| Formula | Case | Method | Remark | Result |
|---|---|---|---|---|
| PO adsorbed on Ni-terminated δ-Ni$_{2}$Si(100) (axes b < a < c) | - | optB88-vdW//rev-vdW-DF2 | the same calculation in rev-vdW-DF2 missed its lab check | ΔE$_{form}$ with H$_{2}$O, PH$_{3}$ and H$_{2}$ gases as the energy reference -1.01 eV |
| CCN adsorbed on the Co/Si termination of CoSi(100) | - | rev-vdW-DF2 | this method missed its lab check | ΔE$_{form}$ with CH$_{4}$, NH$_{3}$ and H$_{2}$ gases as the energy reference 4.24 eV |
| surface-bound CHCHCHCHCCCHCH on IrSi (011) in the b < a < c axis setting, Si-terminated | - | RPBE//rev-vdW-DF2 | the same calculation in rev-vdW-DF2 missed its lab check | ΔE$_{form}$ (ref. CH$_{4}$(g) and H$_{2}$(g)) 11.75 eV |
| SiH3SiH2 adsorbed on Ir(111) precovered with 7.8 Si per nm² | 1.03 nm² cell | RPBE//rev-vdW-DF2 | the same calculation in rev-vdW-DF2 missed its lab check on clean surfaces | ΔE$_{form}$ (ref. SiH$_{4}$(g) and H$_{2}$(g)) -0.32 eV |
| CH2CHCH2 adsorbed on Ni/Si-terminated NiSi(111) | - | RPBE//rev-vdW-DF2 | the same calculation in rev-vdW-DF2 missed its lab check | ΔE$_{form}$ (ref. CH$_{4}$(g) and H$_{2}$(g)) 2.25 eV |
| Ti(N(CH3)2)Cp adsorbed on Si/Ti-terminated C54-TiSi2(131) (axes a < b < c) | - | rev-vdW-DF2 | this method missed its lab check | formation energy referenced to solid Ti and gas-phase CH$_{4}$, NH$_{3}$ and H$_{2}$ 3.24 eV |
| CH2CHC(O)CHCC adsorbed on the Rh (211) facet | - | optB88-vdW//rev-vdW-DF2 | the same calculation in rev-vdW-DF2 missed its lab check | ΔE$_{form}$ with CH$_{4}$, H$_{2}$O and H$_{2}$ gases as the energy reference 5.95 eV |
| Ru(PF2)2(PF3)2 adsorbed on Ru(0001) | - | optB88-vdW//rev-vdW-DF2 | the same calculation in rev-vdW-DF2 missed its lab check | formation energy referenced to solid Ru and gas-phase HF, PH$_{3}$ and H$_{2}$ -11.03 eV |
| interstitial N$_{2}$ molecule in 2:1:3 amorphous In-Ga-Zn oxide (ratio In:Ga:Zn) | at a site beside a void where it rests at charge 0 as an N2 molecule, with N bonded to Zn at 2.24 Å, Zn at 2.46 Å, and N bonded to no metal, Fermi level at the conduction band minimum, against N2 gas | hybrid DFT (HSE06) | a learned potential made the glass; not checked against measurements; without dispersion; one site in one model | E$_{f}$ (q = 0) 1.97 eV |
| interstitial H near the interface of amorphous Al2O3 on amorphous InGa3Zn2O8 | 5.7 Å into the amorphous Al2O3 from interface 2, bonded to 1 O at charge +1, bonded to 2 Al at charge -1, Fermi level at the VBM of amorphous InGa3Zn2O8, against H2 molecules | HISS | one site in one model; its depth differs with its charge; not checked against measurements | E$_{f}$ (q = -1) 5.30 eV |
| SiH$_{2}$I adsorbate on a tetragonal MoSi$_{2}$(112) slab with Si termination and a pre-existing Mo adlayer of 19.4 atoms nm⁻² | 1.24 nm² cell | rev-vdW-DF2 | this method missed its lab check on clean surfaces; the surface itself rearranges; an adsorbed state may be short-lived | ΔE$_{form}$ with SiH$_{4}$, HI and H$_{2}$ gases as the energy reference -3.58 eV; adsorption energy relative to that on the clean surface (positive = destabilized) -1.86 eV |
| CH3C(CH)O adsorbed on N/Ti-terminated TiN(100) | - | optB88-vdW//rev-vdW-DF2 | the same calculation in rev-vdW-DF2 missed its lab check | ΔE$_{form}$ with CH$_{4}$, H$_{2}$O and H$_{2}$ gases as the energy reference 2.29 eV |